Calculated properties

We ran HSE06 on r2SCAN geometries on a Ga atom (bonded to 4 O; 3.67 Å from the defect) at an O vacancy (charge +2; the missing O was bonded to 3 Ga; nearest metals Ga at 2.1 Å, Ga at 2.1 Å, Ga at 2.2 Å, Ga at 3.1 Å and Ga at 3.1 Å) in Ga2O3 (amorphous) (remark: such values missed their lab check; a learned potential made the glass) and found that its ⁷¹Ga C_Q is -25.7 MHz.
When a Ga atom (bonded to 4 O at 1.84 to 1.93 Å) in amorphous oxide of In and Ga in the atomic ratio 1:2 (quenched, defect-free, sample ID 6) is calculated with HSE06 on r2SCAN geometries (remark: such values missed their lab check; a learned potential made the glass), the ⁷¹Ga C_Q is 21.7 MHz.
When a Ga atom (bonded to 6 O at 1.88 to 2.20 Å) in amorphous oxide with a metal composition of In:Ga:Zn = 1:4:1 (quenched, defect-free, sample ID 7) is calculated with DFT-r2SCAN (remark: such values missed their lab check; a learned potential made the glass; the sign means little, as η is near 1), the ⁷¹Ga C_Q is -19.0 MHz and the asymmetry parameter η of the electric field gradient tensor is 0.93.
We ran HSE06 on r2SCAN geometries on a Ga atom (bonded to 5 O; to 4 O without the defect; 2.50 Å from the defect) at interstitial H (charge +1; as a hydroxyl; nearest metals Ga at 2.3 Å, Zn at 2.4 Å, Ga at 2.5 Å, Ga at 2.5 Å and Zn at 2.6 Å) in amorphous Ga-Zn oxide (Ga:Zn = 2:1) (remark: such values missed their lab check; a learned potential made the glass) and found that its ⁷¹Ga C_Q is -16.0 MHz.